Relaxed structures from a DFT study of the reaction Y-O + H2 → Y-H + H-O of one molecule with one Y-O bond in amorphous Y2O3

They can include metastable forms, forms that only their symmetry keeps from distorting, and reference structures, such as a clean host or a free molecule. Many lattices were held, and may come from another functional. Learned potentials proposed many of the starting structures, and made any amorphous part.

A cell of the film after the reaction (2 H, 63 O and 42 Y atoms), relaxed in r2SCAN+rVV10:
107
Lattice="11.4605 0.2655 0.0945 0.2655 11.884 0.126 0.0944 0.126 11.3829" pbc="T T T"
O 10.189 7.792 0.397
O 10.381 11.149 0.405
O 9.946 2.274 0.596
O 1.461 7.447 0.609
O 7.25 8.777 0.559
O 10.596 4.926 0.72
Y 3.553 7.208 0.76
O 1.361 2.051 0.938
O 7.242 3.043 0.851
O 7.74 5.667 1.035
Y 2.822 0.481 1.279
Y 6.044 1.261 1.322
O 4.676 5.316 1.349
Y 0.311 9.365 1.271
Y 3.026 3.774 1.447
O 7.211 11.142 1.79
Y 11.049 0.951 1.929
Y 0.288 6.059 1.931
Y 8.527 7.6 1.944
Y 9.104 3.866 1.996
O 1.561 10.918 1.956
Y 5.549 9.529 2.136
O 4.134 2.067 2.251
O 3.713 8.322 2.749
O 1.595 4.594 2.916
Y 6.189 5.351 2.926
O 4.317 11.292 2.904
O 0.288 8.066 3.026
O 9.807 6.061 3.142
O 6.465 7.478 3.21
O 10.266 11.319 3.405
O 6.657 1.306 3.494
O 10.255 2.566 3.578
O 8.661 9.025 3.567
O 1.143 0.834 3.67
O 7.839 4.273 3.902
Y 8.043 11.24 3.851
Y 2.464 10.589 4.07
Y 4.501 1.287 4.315
Y 0.939 3.017 4.329
O 4.705 5.303 4.398
Y 10.573 9.197 4.646
Y 3.85 7.305 4.659
O 6.298 10.259 4.849
Y 10.709 0.673 5.009
Y 7.614 2.464 5.149
Y 9.43 5.31 5.152
Y 7.252 8.268 5.182
O 2.849 2.584 5.259
O 0.556 10.412 5.387
O 8.593 0.548 5.638
O 3.632 11.751 5.696
O 5.629 2.632 5.807
O 3.027 9.092 5.763
O 11.374 4.725 5.964
Y 4.105 4.144 6.116
O 5.377 7.93 6.211
O 0.288 1.699 6.295
O 2.868 6.075 6.333
O 8.8 9.575 6.267
O 11.216 7.95 6.384
O 8.292 6.642 6.477
O 8.756 3.719 6.659
Y 4.989 10.331 6.664
Y 2.242 1.033 7.05
Y 1.268 9.31 7.108
Y 0.866 5.979 7.181
Y 8.3 11.31 7.661
Y 10.799 3.341 7.768
O 6.303 11.915 7.75
Y 7.278 4.917 7.879
O 5.079 5.17 7.859
Y 4.142 7.221 7.881
Y 9.427 8.219 7.869
O 3.301 2.781 8.12
H 2.345 3.179 8.214
O 1.866 11.071 8.229
O 1.228 4.201 8.544
O 2.01 7.558 8.473
H 4.056 11.996 8.452
O 4.769 9.222 8.65
O 10.971 9.663 8.72
O 10.715 6.769 8.978
O 9.125 0.409 9.144
O 0.225 1.664 9.217
O 7.974 9.525 9.184
Y 5.239 1.485 9.276
O 6.833 3.308 9.312
O 9.658 4.066 9.584
Y 3.332 4.655 9.567
O 7.449 6.351 9.574
Y 11.5 11.668 9.718
Y 3.47 10.467 9.938
Y 0.542 7.91 10.049
Y 6.317 8.316 10.113
O 4.582 6.559 10.151
Y 8.546 2.247 10.33
Y 9.431 6.031 10.609
O 6.875 0.758 10.67
O 1.453 9.927 10.669
Y 0.341 3.295 10.77
O 4.472 3.342 10.816
O 4.077 0.313 10.878
Y 6.223 4.766 11.037
O 2.017 4.889 11.246
Y 8.381 10.798 11.181
O 4.653 9.175 11.502

A cell of the film after the reaction (2 H, 63 O and 42 Y atoms), relaxed in r2SCAN+rVV10:
107
Lattice="11.4605 0.2655 0.0945 0.2655 11.884 0.126 0.0944 0.126 11.3829" pbc="T T T"
O 10.158 7.788 0.183
O 10.334 11.135 0.398
O 9.993 2.316 0.586
O 10.599 4.929 0.639
Y 3.505 6.946 0.576
O 7.275 8.754 0.557
O 1.446 7.554 0.687
O 7.305 3.03 0.799
O 1.426 2.168 1.031
O 7.745 5.733 1.066
Y 2.879 0.5 1.199
O 4.756 5.2 1.304
Y 0.349 9.435 1.334
Y 6.126 1.275 1.36
Y 3.108 3.762 1.531
Y 0.23 6.054 1.797
O 7.172 11.091 1.846
O 1.511 11.128 1.905
Y 11.054 1.074 2.026
Y 9.029 3.971 2.004
Y 8.708 7.721 2.056
Y 5.538 9.332 2.065
O 4.168 1.977 2.274
O 4.051 7.621 2.623
O 10.846 8.225 2.724
O 4.259 11.115 2.857
Y 6.076 5.676 2.964
O 1.765 4.999 3.092
O 9.858 5.851 3.086
O 6.703 7.676 3.275
O 6.736 1.352 3.453
H 1.356 8.95 3.467
O 10.311 11.42 3.492
O 1.044 0.965 3.737
O 10.167 2.671 3.665
O 8.633 9.173 3.742
O 7.7 4.465 3.901
Y 8.077 11.293 3.898
Y 2.34 10.783 4.064
Y 2.982 6.689 4.246
Y 4.595 1.214 4.339
O 4.508 5.198 4.316
Y 0.94 3.125 4.41
Y 10.659 9.3 4.617
Y 7.67 2.585 5.043
Y 10.662 0.77 5.14
Y 9.41 5.409 5.143
O 2.875 2.596 5.231
Y 7.226 8.434 5.308
O 6.494 10.605 5.367
O 0.579 10.57 5.55
O 2.98 8.9 5.555
O 8.551 0.681 5.713
H 3.965 8.559 5.655
O 3.6 11.791 5.692
O 5.7 2.507 5.762
O 11.373 4.82 5.988
Y 4.24 4.044 6.16
O 5.235 8.15 6.15
O 0.354 1.833 6.317
O 11.368 8.009 6.315
O 8.973 9.733 6.304
O 2.842 5.893 6.402
O 8.32 6.786 6.498
O 8.808 3.786 6.599
Y 4.86 10.399 6.821
Y 2.311 1.234 7.067
Y 1.356 9.371 7.144
Y 0.85 6.01 7.287
Y 8.049 11.369 7.582
O 5.293 5.203 7.69
Y 10.806 3.427 7.803
Y 4.202 7.115 7.792
Y 9.499 8.35 7.849
Y 7.431 4.896 7.955
O 5.945 11.867 8.039
O 3.621 2.657 8.128
O 2.5 11.051 8.14
O 2.066 7.612 8.479
O 1.114 4.264 8.704
O 4.801 9.094 8.692
O 11.118 9.737 8.688
O 10.703 6.833 8.936
O 9.039 0.353 9.086
O 7.951 9.529 9.124
O 0.154 1.652 9.241
O 6.809 3.281 9.329
Y 5.235 1.599 9.371
O 9.506 4.114 9.492
Y 3.282 4.44 9.486
O 7.427 6.343 9.617
Y 11.396 11.693 9.795
O 4.575 6.361 10.043
Y 3.486 10.28 10.018
Y 0.536 7.953 10.063
Y 6.356 8.251 10.099
Y 8.565 2.241 10.335
Y 9.399 6.1 10.598
O 3.949 0.25 10.714
O 6.902 0.759 10.737
O 1.416 9.978 10.656
Y 0.367 3.302 10.799
O 4.436 3.247 10.909
Y 6.24 4.743 11.064
Y 8.329 10.783 11.179
O 2.129 4.972 11.343
O 4.63 8.991 11.502
